DFT results

Compound	Case	Theory	Remark	Result
hydroxylated wurtzite ZnO(10-10), with 3.0 terminal OH, 3.0 bridging OH and 3.0 H2O per nm²	etch step *Zn + *OH + HBr(g) → *Zn-Br + H2O(g) (HBr turning OH into H2O), 1.34 nm² cell	rev-vdW-DF2//r²SCAN+rVV10	not checked against measurements; no saddle was found	maximum energy increase from any state to any later state along the reaction path, counting desorption 0.44 eV
penetration of atomic boron into the silicon-terminated (111) surface of NiSi₂	2.0 B atoms/nm², from its most stable site on the surface to that up to 2.58 Å deep	RPBE on rescaled rev-vdW-DF2 geometries	not checked against measurements; a lower route may have been missed; the saddle leads to a state with a displaced host atom	overall activation energy (no ZPE) 0.72 eV
P out-diffusion at Si-terminated PtSi(011)	axes b < a < c, 1.3 P atoms/nm², from its most stable site up to 2.37 Å deep to that on the surface	r²SCAN+rVV10 on rescaled rev-vdW-DF2 geometries	not checked against measurements; metastable, as a structure with a displaced host atom lies over 1 eV lower; the saddle leads to a state with a displaced host atom	overall activation energy (no ZPE) 0.37 eV
carbon in-diffusion at the N-terminated ε-TaN(101̄1) surface	1.2 C atoms/nm², from its most stable site on the surface to that up to 2.15 Å deep	BEEF-vdW on rescaled rev-vdW-DF2 geometries	not checked against measurements	overall activation energy (no ZPE) 1.75 eV
β-Si₃N₄(0001) (clean surface)	etch step *Si + *NH2 + HBr(g) → *Si-Br + NH3(g) (HBr turning NH2 into NH3; once the site has reacted with 2 HBr), 1.50 nm² cell	rev-vdW-DF2//r²SCAN+rVV10	not checked against measurements; a higher saddle may lie on the way; a ligand bridges two atoms, which the equation doesn't show; includes a rearrangement after desorption; the surface is metastable, as it has a lower form	maximum energy increase from any state to any later state along the reaction path, counting desorption 1.79 eV
β-ZrF₄(100) slab	ligand transfer F* + In(CH3)3 → CH3* + InF(CH3)2, which hands CH3 to a top Zr atom (originally bonded to 6 F), 1.54 nm² cell	ωB97M-V//r²SCAN+rVV10	r2SCAN+rVV10 missed its lab check on barriers; a lower path may exist; a more strongly bound state lies off this path	highest overall barrier between any state and a later state, with the desorption step counted 2.15 eV
LaF₃(0001) slab	ligand transfer F* + MoO2Cl2 → Cl* + MoO2FCl, which hands Cl to a top La atom (originally bonded to 9 F), 1.33 nm² cell	HSE06-D3(BJ)//r²SCAN+rVV10	r2SCAN+rVV10 missed its lab check on barriers; a higher saddle may lie on the way; a lower path may exist; a more strongly bound state lies off this path; other bonds change too	highest overall barrier between any state and a later state, with the desorption step counted 1.38 eV
outward N migration at the mixed Mo/Si termination of tetragonal MoSi₂(110)	the most weakly bound atom of an adsorbed layer of 9.3 N atoms/nm² (5 per cell), with the others left on the surface, from its most stable site 2.15 to 4.3 Å deep to that up to 2.15 Å deep	rev-vdW-DF2	not checked against measurements; the layer reconstructs the surface, and other reconstructions may be lower	overall activation energy (no ZPE) 0.91 eV; ZPE correction to the activation energy -0.03 eV; pre-exponential factor k_0 of the rate coefficient at 300 °C 9.4e+12 s⁻¹